Hf0.5Zr0.5O2 (polar orthorhombic Pca2₁) doped with Mg on 6.25% of the cation sublattice and charge-balanced by vacancies on 3.12% of O sites, clamped to the polar phase's (111) plane at -2% biaxial strain, in its own lowest orientation, one quasi-random Hf15Zr15Mg2O62 cell by r2SCAN+rVV10 (remark: not checked against measurements) → energy above the polar Pca2_1 film 0.0 meV per formula unit
antipolar Pbca phase of Hf0.5Zr0.5O2 with La and Ta substituted on 6.25% and 6.25% of the cation sites, respectively, clamped to the polar phase's (001) plane at +2% biaxial strain, in its own lowest orientation, one quasi-random Hf14Zr14La2Ta2O64 cell by DFT (LDA) (remark: not checked against measurements) → energy above the polar Pca2_1 film -20.2 meV per formula unit
tetragonal (P42/nmc) ZrO2 with In on 6.25% of the cation sites and compensating vacancies on 1.56% of the O sites, clamped to the polar phase's (111) plane at 0% biaxial strain, in its own lowest orientation, one quasi-random Zr30In2O63 cell by r2SCAN+rVV10 (remark: this method missed its lab check) → energy above the polar Pca2_1 film 13.6 meV per formula unit
antipolar orthorhombic (Pbca) ZrO2 doped with 6.25 cat.% Lu, charge-compensated by oxygen vacancies on 1.56% of the O sites, clamped to the polar phase's (111) plane at 0% biaxial strain, in its own lowest orientation, one quasi-random Zr30Lu2O63 cell by DFT-r2SCAN (remark: not checked against measurements) → energy above the polar Pca2_1 film -6.2 meV per formula unit
Zn-doped monoclinic Hf0.5Zr0.5O2 (P21/c) with Zn on 3.12% of cation sites and charge-compensating vacancies on 1.56% of O sites, clamped to the polar phase's (001) plane at +2% biaxial strain, in its own lowest orientation, one quasi-random Zr16Hf15ZnO63 cell by DFT-r2SCAN (remark: not checked against measurements) → energy above the polar Pca2_1 film -84.9 meV per formula unit
t-phase (P42/nmc) ZrO2 with an uncompensated O-vacancy concentration of 3.12% of O sites, clamped to the polar phase's (001) plane at -2% biaxial strain, in its own lowest orientation, Zr32O62 cell by DFT-PBEsol (remark: the same calculation in r2SCAN+rVV10 missed its lab check) → energy above the polar Pca2_1 film 6.0 meV per formula unit
Hf0.5Zr0.5O2 (polar orthorhombic Pca2₁) doped with Sr on 6.25% of the cation sublattice and charge-balanced by vacancies on 3.12% of O sites, clamped to the polar phase's (001) plane at -2% biaxial strain, in its own lowest orientation, one quasi-random Hf15Zr15Sr2O62 cell by DFT-r2SCAN (remark: not checked against measurements) → energy above the polar Pca2_1 film -23.1 meV per formula unit
antipolar orthorhombic (Pbca) Hf0.5Zr0.5O2 with Mg on 3.12% of the cation sites and compensating vacancies on 1.56% of the O sites, clamped to the polar phase's (001) plane at +1% biaxial strain, in its own lowest orientation, one quasi-random Zr16Hf15MgO63 cell by DFT (LDA) (remark: not checked against measurements) → energy above the polar Pca2_1 film -17.5 meV per formula unit